r2SCAN shifted to the HSE06 gap run on Al3BC (P6_3/mmc) finished: calculated absorption onset relative to the band gap = 1.65 eV, photon energy hν at the 10 per micron onset of direct absorption = 2.75 eV, direct-transition absorption coefficient α(589 nm) = 0.00 per μm, ideal solar cell efficiency for a 0.5 μm thick absorber with direct absorption only = 3.3 %
r2SCAN+U+rVV10 shifted to the HSE06 gap run on Fe(SO4)2 (C2/m) finished: calculated absorption onset relative to the band gap = 0.19 eV, photon energy hν at the 10 per micron onset of direct absorption = 2.20 eV, direct-transition absorption coefficient α(589 nm) = 4.8 per μm, ideal solar cell efficiency for a 0.5 μm thick absorber with direct absorption only = 23.0 %
r2SCAN shifted to the HSE06 gap run on rubidium sodium manganese hydride (RbNa2MnH6) (P2_1/c) finished: calculated absorption onset relative to the band gap = 0.15 eV, photon energy hν at the 10 per micron onset of direct absorption = 5.60 eV, direct-transition absorption coefficient α(589 nm) = 0.00 per μm, ideal solar cell efficiency for a 0.5 μm thick absorber with direct absorption only = 6.3 %
r2SCAN shifted to the HSE06 gap run on Nd2O2Te (I4/mmm) (remark: 4f levels left out) finished: calculated absorption onset relative to the band gap = 0.71 eV, photon energy hν at the 10 per micron onset of direct absorption = 3.14 eV, direct-transition absorption coefficient α(589 nm) = 0.00 per μm, ideal solar cell efficiency for a 0.5 μm thick absorber with direct absorption only = 3.6 %